Calculated properties

Compound	System	Theory	Remark	E_seg at the most favorable segregation site, relative to a substitutional site in bulk Cu (negative if bound) [eV]
Si segregated at the Σ3 (112)[1-10] symmetric tilt grain boundary in fcc Cu	1 solute atom per 0.63 nm²	r²SCAN	this method missed its lab check	-0.16